Simulation summary

When tetragonal Ba2S3 (space group I41md, No. 109) is calculated with PET-MAD-S 1.6+D3(BJ) (machine-learned potential), the atomic volume is 28.7 Å^3/atom.
When monoclinic CrLiF4 (space group P2/m, No. 10) is calculated with DFT-PBE, the atomic volume is 11.4 Å^3/atom.
When orthorhombic ordered In0.5Ga0.5N (space group Pmn21, No. 31) is calculated with DFT-PBEsol, the atomic volume is 13.3 Å^3/atom.
We ran PET-MAD-S 1.6 (machine-learned potential) on zinc-blende SiGe (space group F-43m) and found that its atomic volume is 21.4 Å^3/atom.